According to HSEsol+SOC, VPd2 in No. 71 has a calculated band-gap energy of 0.00 eV.
At the HSE06 level, Al2SSe2 in No. 109 shows a calculated band-gap energy of 3.61 eV.
According to PBEsol, ScPtPdCd in No. 119 has a calculated band-gap energy of 0.00 eV.
At the HSE06 level, Y4PdPtAl2 in Pmm2 (1 + 1 superlattice) shows a calculated band-gap energy of 0.00 eV.
According to PBEsol, Mg2TaPd3 in No. 123 has a calculated band-gap energy of 0.00 eV.
According to PBEsol, CaPd2GeSi in No. 107 has a calculated band-gap energy of 0.00 eV.
According to LDA, CoPd2InSb in No. 187 has a calculated band-gap energy of 0.00 eV.
At the HSE06 level, Ag2AlGaO4 in P-3m1 (3 + 3 superlattice) shows a calculated band-gap energy of 2.25 eV.